First-principles data

According to r²SCAN+SOC, Ti7TaC4 (titanium tantalum carbide) (space group R3m) has a mean density of states in a window of roughly ±0.4 eV centred on EF of 0.538 states/eV per atom.
According to HSE, V4Ir6AlIn intermetallic (space group I4/mmm) has a formation energy of -0.6 eV atom⁻¹.
At the HISS level, Zn4SeS2Te (space group I-4) (+2% biaxial strain in the (100) plane, other dimensions held) shows a theoretical E_gap of 2.8 eV.
At the optB86b-vdW level, TeSe2 (space group C2) (-0.8% uniaxial strain along [010]) (remark: doubtful: it relaxed to a cell whose proportions differ from the given one's by over 8%) shows a V/N of 27 Å3/atom.